First-principles data

- Al3As2Sb (space group #156), -1% isotropic strain within the (0001) plane: PBEsol cell volume per atom 24.6 A^3/atom
- Al2Y (space group #191): HSE06 calculated band gap 0.00 eV [measured: Al2Y (Fd-3m): band gap = 0 eV (a metal, no gap)]
- Sn2TiO4 (space group P-3m1): LDA harmonic average of the effective mass of holes over crystal directions 1.521 m_0
- Pd2Ti (space group #139), +3% strain applied along the [100] axis: EAM (force field) elastic strain energy 0.129 meV per atom, stress along the uniaxial loading direction (positive for tension) 0.043 GPa
- NbZr3C2N2 (space group Cmmm): HSE06 cell volume per atom 11.9 A^3/atom
- Ge2AlTaO6 (space group #25): SevenNet-0 (machine-learned potential) lowest ω_opt(Γ) (< 0 if imaginary) -208.5 1/cm
- Al2NiMo (space group #123): HSE06 calculated band gap 0.00 eV
- TlBa2CsI6 (space group #146): HISS calculated band gap 5.05 eV
- NbTaMg4N6 (space group #5): LDA+SOC (remark: doubtful: it includes the strain energy of another functional's geometry) formation energy per atom -1.35 eV/atom
- Cu2LiNaBr4 (space group #23): HSE06 calculated minimum direct energy gap 4.142 eV
- Ag2Cd2Ca (space group #139): PET-OMat-S (machine-learned potential) lowest ω_opt(Γ) (< 0 if imaginary) 59.56 1/cm
- Al3In2P3Sb2 (space group #160): r2SCAN (remark: doubtful: the gap is so narrow that the bands may be inverted) harmonic average of the effective mass of holes over crystal directions 0.205 m_0
- Al2Mo3W3 (space group #155): PET-OMAD-S (machine-learned potential) bulk modulus 237 GPa
- Al2GaAs3 (space group #157), lattice fixed to that of GaAl2P3: HSE06 calculated band gap 2.04 eV
- Y3Sc2InN6 (space group P3m1): PET-OMat-S (machine-learned potential) bulk modulus 163 GPa
- CaAuAgSiGe (space group C2221): PET-MAD-S 1.6 (machine-learned potential) cell volume per atom 19.6 A^3/atom